DFT results

formula	space group	system	functional	remark	overall reaction energy per atom removed [eV]
bulk Cu	Fm-3m	etch reaction Cu(s) + 2 HCl(g) + 2 NH3(g) → CuCl2(NH3)2(g) + H2(g)	rev-vdW-DF2//r2SCAN+rVV10	only r2SCAN+rVV10 has a lab check's verdict	-0.63
defective α-AlF3(01-12) surface with one AlF3 added as an ad-unit	-	reaction Al* + 3 F* + Al(CH3)3(g) → AlF2(CH3)(g) + AlF(CH3)2(g) at the added Al atom (originally bonded to 5 F), lateral cell area of 1.92 nm²	RPBE//r2SCAN+rVV10	r2SCAN+rVV10 missed its lab check on which materials etch	1.39
fluorinated α-Al2O3(0001), with 15.3 F per nm²	-	reaction Al* + 3 F* + 2 THF(g) → Al vacancy + AlF3(THF)2(g) at a top Al atom (originally bonded to 3 O and 3 F), 1.37 nm² cell	rev-vdW-DF2//r2SCAN+rVV10	not checked against measurements	1.75
LaF3(0001)	-	reaction La* + 3 F* + 3 HNMe2(g) → La vacancy + La(NMe2)3(g) + 3 HF(g) at a top La atom (originally bonded to 9 F), lateral cell area of 1.33 nm²	ωB97M-V//r2SCAN+rVV10	r2SCAN+rVV10 missed its lab check on which materials etch	11.14
amorphous AlOF	-	reaction Al* + 3 F* + PMe3(g) → Al vacancy + AlF3(PMe3)(g) at a top Al atom (originally bonded to 4 F and 2 O), in a rebuilt form of the surface, 1.39 nm² cell	HSE06-D3(BJ)//r2SCAN+rVV10	not checked against measurements; one site of one small amorphous model	3.61
crystalline ZrF4	C2/c	etch reaction ZrF4(s) + 4 NH3(g) → Zr(NH2)4(g) + 4 HF(g)	rev-vdW-DF2//r2SCAN+rVV10	only r2SCAN+rVV10 has a lab check's verdict	7.01
bulk CoCl2	R-3m	etch reaction CoCl2(s) + 2 NMe3(g) → CoCl2(NMe3)2(g)	rev-vdW-DF2//r2SCAN+rVV10	only r2SCAN+rVV10 has a lab check's verdict	-0.51
fluorinated monoclinic ZrO2(-111), with 18.0 F per nm²	-	reaction Zr* + 4 F* + H2(g) → Zr vacancy + ZrHF3(g) + HF(g) at a top Zr atom (originally bonded to already come out onto the surface, 6.4 Å from its site, and has 6 F), in a rebuilt form of the surface, 1.33 nm² cell	rev-vdW-DF2//r2SCAN+rVV10	r2SCAN+rVV10 missed its lab check on which materials etch; the surface has many rebuilt forms, and lower ones may exist; the surface is metastable, as it has a lower form	4.21